{"compound": "freestanding (101)-oriented monoclinic Hf0.5Zr0.5O2 (P21/c) thin film with a thickness of 3 cation layers", "system": "layered order with Hf and Zr each on every other plane, no surface passivation", "method": "r2SCAN+rVV10", "remark": "not checked against measurements; the film left that phase as it relaxed, and what it became depends on the search; the k-mesh can miss a band edge", "ionisation energy on the higher-vacuum-level side [eV]": 8.98, "calculated bandgap energy (counting any surface states) [eV]": 5.03}
{"compound": "gaseous Fe(C4H6)(CO)3", "system": "name: (butadiene)tricarbonyliron", "method": "binary-encounter-Bethe (BEB) theory on G0W0 levels//ωB97X-D3(BJ)", "remark": "not checked against measurements", "total ionization cross section at an incident electron energy of 70 eV [Å²]": 22.7, "total ionization cross section at an incident electron energy of 100 eV [Å²]": 23.0, "total ionization cross section at an incident electron energy of 200 eV [Å²]": 19.5, "total ionization cross section at an incident electron energy of 500 eV [Å²]": 12.2, "total ionization cross section at an incident electron energy of 1000 eV [Å²]": 7.56}
{"compound": "a-SiOₓ (x = 1.5, Si44O66 model)", "system": "reaction Si-O + NH3 → Si-NH2 + H-O of one molecule with one Si-O bond, one site picked for a low-lying product, d(Si–O) = 1.63 Å, ∠Si–O–Si = 153°, attacked Si bound to 4 O, leaving O to 2 Si", "method": "PBE0-D3(BJ) on r2SCAN+rVV10 geometries", "remark": "not checked against measurements; the glass is a bond-switching model", "encounter complex energy relative to the infinitely separated molecule and glass [eV]": -0.36}
{"compound": "amorphous In-Ga oxide (In:Ga = 1:2)", "system": "O atom (neighbours Ga at 1.82 Å (which has 4 O), Ga at 1.83 Å (4 O), In at 2.55 Å (5 O); 2.4 Å from the defect) at interstitial H (charge -1; as H on metal; nearest metals Ga at 1.8 Å, In at 2.0 Å, In at 2.1 Å, Ga at 3.0 Å and Ga at 3.6 Å)", "method": "LAK ΔSCF on r2SCAN geometries", "remark": "not checked against measurements; a learned potential made the glass; usually not the lowest form at this charge; without the cell's charged background, about 0.2 eV higher per unit of positive charge", "O 1s binding energy relative to the average for oxygen in the defect-free film [eV]": -0.47}